crystal; symmetry; case; theory; result
ilmenite-type TlSbO3; R-3; neutral vacancy on the O sublattice (V_O), at the O-rich extreme; r2SCAN+rVV10; ΔEf 3.94 eV
Li2SrTa2O7; I4/mmm; -; r²SCAN; magnetic moment 0.00 Bohr magnetons per atom